First-principles data

* HfNbMn3Fe (P6_3mc): r²SCAN shear modulus G 88 GPa, Young's modulus (Y) 211 GPa
* MgAl2Se4 (R-3m): r²SCAN shear modulus G 16 GPa, Young's modulus (Y) 40 GPa
* Tm3ScS6 (Ia-3): r²SCAN shear modulus G 33 GPa, Young's modulus (Y) 85 GPa
* ZrI2Br (C2/m): r2SCAN+D4 shear modulus G 8 GPa, Young's modulus (Y) 21 GPa
* Li10Ni7Co3O20 (C2/m): r2SCAN+U shear modulus G 82 GPa, Young's modulus (Y) 205 GPa
* ordered CdSe0.8S0.2 (P3m1): r2SCAN+rVV10 shear modulus G 14 GPa, Young's modulus (Y) 39 GPa
* Mn5Ga2 (I4/mmm): GGA-PBEsol shear modulus G 71 GPa, Young's modulus (Y) 188 GPa
* SiO2 (P2): r2SCAN+rVV10 shear modulus G 24 GPa, Young's modulus (Y) 56 GPa [expt.: SiO2 (amorphous, fused quartz): Young's modulus = 70 GPa; SiO2 (amorphous, silica glass): shear modulus = 31.2 GPa]
* Cu10ZnAl7Ti2Se20 (I-4): r²SCAN shear modulus G 26 GPa, Young's modulus (Y) 70 GPa
* Ti3FeN (Pm-3m): r²SCAN shear modulus G 111 GPa, Young's modulus (Y) 276 GPa
* PrMn2GeSi (I4mm): r²SCAN shear modulus G 62 GPa, Young's modulus (Y) 150 GPa
* Cs2Rb6AuTl6In5 (R-3): r2SCAN+rVV10 shear modulus G 9 GPa, Young's modulus (Y) 22 GPa
* NbVO5 (Pmn21): r²SCAN shear modulus G 46 GPa, Young's modulus (Y) 122 GPa
* ordered W0.875Mo0.125 (Im-3m): r²SCAN shear modulus G 156 GPa, Young's modulus (Y) 401 GPa
* Ti4Mo (I4/m): GGA-PBEsol shear modulus G 46 GPa, Young's modulus (Y) 123 GPa
* Zn2InAsN4 (Pc): r²SCAN shear modulus G 78 GPa, Young's modulus (Y) 201 GPa